First-principles data

Ti3PtC (Cmcm) / r2SCAN meta-GGA / field gradient Vzz (Pt) 24.7 ×10²¹ V/m² / field gradient's asymmetry (Pt) 0.61 / field gradient's asymmetry (C) 0.33
Ni3Pt (C2/m) / r2SCAN meta-GGA / field gradient Vzz (Pt) -6.56 ×10²¹ V/m² / field gradient's asymmetry (Pt) 0.39